Computed values

Task: estimate the DFT-r2SCAN result for orthorhombic Cr5Ge (Cmmm).
Answer: E_f 0.2 eV/atom

Task: estimate the DFT-r2SCAN result for Ca2SiGeO6 (R-3m) (2 + 2 superlattice).
Answer: E_f -2.7 eV/atom

Task: estimate the DFT-PBEsol result for rhombohedral Ca4Co3Ir3Pb2 (R-3m) (2 + 2 superlattice).
Answer: theoretical density 9.737 g cm⁻³, mean nearest-neighbor separation 2.740 angstrom, lattice constant a 5.467 angstrom, cell length c 52.50 angstrom, mean separation ⟨d⟩ between iridium and its 6 closest neighbors 2.751 angstrom and mean separation ⟨d⟩ between cobalt and its 6 closest neighbors 2.698 angstrom

Q: What does PET-MAD-S 1.6 (machine-learned potential) give for monoclinic Rb2K2ZnCdPbSn (Cm) (2 + 2 superlattice)?
A: The E_f is -0.3 eV/atom.

Q: What does SOGGA give for tetragonal BaSrMg2Co2Ga4 (P4/mmm) (1 + 1 superlattice)?
A: The E_f is -0.3 eV/atom.

Task: estimate the mBEEF result for NbWC2 (Pmc21) (2 + 2 superlattice).
Answer: calculated band gap Eg 0.0 eV

Task: estimate the OFR2 result for monoclinic CoNi3Al2 (Cm) (remark: doubtful: it includes the strain energy of another functional's geometry).
Answer: E_f -0.3 eV/atom

Q: What does PET-OMat-S+D3(BJ) (machine-learned potential) give for monoclinic LiTlCl4 (C2/m)?
A: The Hill shear modulus is 9.95 GPa, the Hill-averaged Young's modulus is 25.31 GPa and the νH is 0.271.